## Ba2LaTaO6 (C2/m), under biaxial strain of -2% in the (001) plane
DFT-PBEsol results
longest distance from O to its first shell of neighbours: 2.003 Å
strain normal to the (001) plane: 2.086 %

## GeHfO4 (Cmmm)
HSE06@PBE results
calculated band gap: 3.17 eV